First-principles data

Task: estimate the r2SCAN with HSE06 band edges result for Ru incorporated on the Ba sublattice in tetragonal BaTiO₃ (P4mm) (remark: the perfect host is probably unstable at 0 K; a further charge may be stable).
Answer: maximum stable charge state, q_max 4 e

Task: estimate the HSE06 hybrid DFT result for Si incorporated on the S sublattice in ordered GeSe₀.₇₅S₀.₂₅ (P1̄) (alloy with ordered site occupancies) (remark: a charge may not be stable; a further charge may be stable).
Answer: maximum stable charge state, q_max 2 e